Formula, Space group, Case, Theory, Remark, Result
Pd3Mg3P4, P-43m, -, PBEsol, doubtful, density of states within about 0.2 eV of the Fermi level 0.452 states/eV per atom
PdCo3V2, C2, -, PBEsol, -, density of states within about 0.2 eV of the Fermi level 1.342 states/eV per atom; spin polarisation near the Fermi level -33.00 %; largest spin moment on one atom 0.849 μB
RuTiSrBaO6, F-43m, "ε_[111] = +4.5%, uniaxial", PBEsol, -, "density of states within about 0.2 eV of the Fermi level 0.278 states/eV per atom; spin polarisation near the Fermi level -56.49 %; largest spin moment on one atom 1.143 μB; energy relative to the unstrained cell 18.07 meV/atom; uniaxial stress, positive in tension 10.52 GPa"
Sn4Se5, I4/m, +4.5% shear strain between [100] and [001], SCAN+rVV10, -, density of states within about 0.2 eV of the Fermi level 0.470 states/eV per atom
In2Cu3, P-3m1, -, SG4, -, density of states within about 0.2 eV of the Fermi level 0.245 states/eV per atom
SnFe2, P63/mmc, -, PBEsol, -, density of states within about 0.2 eV of the Fermi level 0.978 states/eV per atom; spin polarisation near the Fermi level -54.48 %; largest spin moment on one atom 2.530 μB
Nb2AlC, P63/mmc, on the lattice of Zr2AlC, WC, -, density of states within about 0.2 eV of the Fermi level 0.499 states/eV per atom
TaW2B4, Immm, +3.38% shear strain between [100] and [010], r2SCAN, -, density of states within about 0.2 eV of the Fermi level 0.295 states/eV per atom; energy relative to the unstrained cell 9.228 meV/atom; shear stress 8.893 GPa
MgLa2CoAg, P4/mmm, -, WC, -, density of states within about 0.2 eV of the Fermi level 0.644 states/eV per atom
URb2Br6, Fm-3m, -, PBEsol, doubtful, density of states within about 0.2 eV of the Fermi level 1.116 states/eV per atom; spin polarisation near the Fermi level 100 %
Ni4PtCo2Mn, P4/mmm, -, HSE06, -, density of states within about 0.2 eV of the Fermi level 0.359 states/eV per atom; spin polarisation near the Fermi level -56.93 %; largest spin moment on one atom 3.966 μB
Sc2TeS, R3m, "+2% biaxial strain in the (10-10) plane, other dimensions held", LDA, "doubtful: the k-mesh, or the interpolation on it, may be too coarse", density of states within about 0.2 eV of the Fermi level 0.268 states/eV per atom; mean Fermi velocity 2.594 10⁵ m/s
CoFePd2, Imm2, at the lattice parameters of Mn2FeCo, r2SCAN, -, density of states within about 0.2 eV of the Fermi level 0.702 states/eV per atom; mean Fermi velocity 3.132 10⁵ m/s; spin polarisation near the Fermi level -67.16 %; largest spin moment on one atom 3.264 μB; orbital moment of the most magnetic element 0.045 μB
HfCrPd6, P4/mmm, -, PBEsol, -, density of states within about 0.2 eV of the Fermi level 0.898 states/eV per atom; spin polarisation near the Fermi level 65.76 %; largest spin moment on one atom 2.958 μB; magnetocrystalline anisotropy (positive for an easy axis) -0.003 meV/atom; magnetocrystalline anisotropy per volume (positive for an easy axis) -0.035 MJ/m³; orbital moment of the most magnetic element 0.018 μB
HfTiScN, P-3m1, -, SCAN+rVV10, -, density of states within about 0.2 eV of the Fermi level 0.722 states/eV per atom
Ni4Fe3Hf2, C2/m, -, PBEsol, -, density of states within about 0.2 eV of the Fermi level 1.028 states/eV per atom; spin polarisation near the Fermi level -14.10 %; largest spin moment on one atom 1.493 μB
Sr2Mn4Si3Ge, Amm2, at 8 GPa, BEEF-vdW, -, density of states within about 0.2 eV of the Fermi level 0.607 states/eV per atom; spin polarisation near the Fermi level -29.67 %; largest spin moment on one atom 1.984 μB
Ta2W3C2N3, Amm2, -3% biaxial strain in the (010) plane, optB88-vdW, -, density of states within about 0.2 eV of the Fermi level 0.197 states/eV per atom
AlAu2, P63/mmc, -, LDA, -, density of states within about 0.2 eV of the Fermi level 0.220 states/eV per atom
Pd3Y2Zn, P4/mmm, at the lattice parameters of MgY2Pd3, HSE06, "doubtful: the k-mesh, or the interpolation on it, may be too coarse", density of states within about 0.2 eV of the Fermi level 0.490 states/eV per atom
NiPtCoSi6, P3m1, -, LDA, -, density of states within about 0.2 eV of the Fermi level 0.193 states/eV per atom
cubic BaPbO3, Pm-3m, -, WC, -, density of states within about 0.2 eV of the Fermi level 0.432 states/eV per atom
InZn2La4, R-3m, -, r²SCAN+SOC, -, density of states within about 0.2 eV of the Fermi level 1.024 states/eV per atom
ordered Sr0.2Ca0.8Ag, P4/mmm, under biaxial strain of +1% in the (001) plane, PBEsol, -, "density of states within about 0.2 eV of the Fermi level 0.688 states/eV per atom; energy relative to the unstrained cell 1.221 meV/atom; mean in-plane stress, positive in tension 0.779 GPa"
PbGeTe6, P4/mmm, under biaxial strain of +0.8% in the (110) plane, PBEsol, -, "density of states within about 0.2 eV of the Fermi level 0.402 states/eV per atom; mean in-plane stress, positive in tension 0.405 GPa"
Si7C, Pm, under biaxial strain of +3% in the (100) plane, LDA, -, density of states within about 0.2 eV of the Fermi level 0.079 states/eV per atom
CoVGe2, P4/nmm, under biaxial strain of -0.5% in the (001) plane, HSE06, -, "density of states within about 0.2 eV of the Fermi level 0.406 states/eV per atom; energy relative to the unstrained cell 0.588 meV/atom; mean in-plane stress, positive in tension -1.655 GPa"
Ga2PdIr2MnTi2, P-4m2, -, PBEsol, -, density of states within about 0.2 eV of the Fermi level 0.307 states/eV per atom
RhNi2Cu2Al5, P4mm, +1% biaxial strain in the (001) plane, HSE12s, -, density of states within about 0.2 eV of the Fermi level 0.272 states/eV per atom
SnAu3, Pmmn, -, r2SCAN, -, density of states within about 0.2 eV of the Fermi level 0.235 states/eV per atom
RuW2Ta2, I4/mmm, -, r²SCAN+SOC, -, density of states within about 0.2 eV of the Fermi level 0.671 states/eV per atom
Cu2Pd4YSi, R-3m, under biaxial strain of -0.75% in the (0001) plane, v2-sregTM, -, density of states within about 0.2 eV of the Fermi level 0.466 states/eV per atom